Computed values

AlBa2 (P-62m) by MS-B86bl → DOS within ~0.4 eV of EF 1.147 states/eV per atom
AgTaSe3 (Cmcm) by MS-PBEl → DOS within ~0.4 eV of EF 0.097 states/eV per atom